DFT results

SevenNet-0 (machine-learned potential) gives ordered Ba0.5Sr0.5AgP0.5Sb0.5 (space group Imm2) a bulk modulus of 47 GPa.
r2SCAN meta-GGA gives Ti5Ir6Al (space group Immm) a bulk modulus of 246 GPa.
PET-OMat-S (machine-learned potential) predicts that ordered Si0.125Ge0.875 (space group P-4m2) has a bulk modulus of 59 GPa.
PET-OMat-S (machine-learned potential) gives HfNbGaC (space group P-6m2) (with the lattice vectors of TiNbGaC) a bulk modulus of 211 GPa.
SevenNet-0 (machine-learned potential) gives BeNa2GeO4 (space group I-4) a bulk modulus of 79 GPa.
DFT (PBEsol) gives BaCrPO6 (space group P312) a bulk modulus of 122 GPa.
DFT (PBEsol) predicts that La3In3Se2S4 (space group P1) has a bulk modulus of 24 GPa.
MACE-MPA-0 (machine-learned potential) predicts that InBiO2 (space group C2/c) has a bulk modulus of 102 GPa.
MACE-MPA-0 (machine-learned potential) gives ScP (space group Fm-3m) (with the lattice vectors of GaP) a bulk modulus of 153 GPa.
rVV10 predicts that C6At6 (space group P21/c) has a bulk modulus of 24 GPa.
PET-MAD-S 1.6 (machine-learned potential) gives V2Ta2Mo3 (space group C2/m) a bulk modulus of 181 GPa.
SevenNet-l3i5 (machine-learned potential) gives Sc3Au2In (space group P4/mmm) a bulk modulus of 83 GPa.
SevenNet-0 (machine-learned potential) predicts that NbAg8 (space group I4/mmm) has a bulk modulus of 97 GPa.
CHGNet 0.3.0 (machine-learned potential) predicts that CoMnF6 (space group R-3) has a bulk modulus of 33 GPa.
MACE-MPA-0 (machine-learned potential) gives Al5AsSe4 (space group Immm) a bulk modulus of 59 GPa.
r2SCAN meta-GGA predicts that Sr5PbS6 (space group P-31m) has a bulk modulus of 52 GPa.